Calculated properties

Formula & Space group & System & Method & Result \\
\hline
LiN3 & C2/m & N vacancy defect, Wyckoff position 2d (0, 0.5, 0.5) & r2SCAN with HSE06 band edges & (0/+) level relative to the valence band maximum 3.39 eV; (0/+) level's depth below the conduction band minimum 1.63 eV; (-/0) level relative to the valence band maximum 4.31 eV; (-/0) level's depth below the conduction band minimum 0.71 eV \\
beta-Lu2Si2O7 & - & Cl incorporated on the O sublattice, crystallographic position 8j, x/a = 0.24, y/b = 0.15, z/c = 0.22 & r2SCAN with HSE06 band edges & (-/+) level relative to the valence band maximum 4.91 eV; (-/+) level's depth below the conduction band minimum 1.63 eV \\
GeS2 & P42/nmc & P incorporated on the S sublattice & HSE06 hybrid DFT & (0/+) level relative to the valence band maximum 1.17 eV; (0/+) level's depth below the conduction band minimum 1.09 eV; (-/0) level relative to the valence band maximum 1.67 eV; (-/0) level's depth below the conduction band minimum 0.60 eV \\
Ga4ZnAs4S & R3m & Si incorporated on the Ga sublattice, Wyckoff site 3a, x = 0, y = 0, z = 0.6 & DD-RSH-CAM & (0/+) level relative to the valence band maximum 1.61 eV; (0/+) level's depth below the conduction band minimum 0.00 eV \\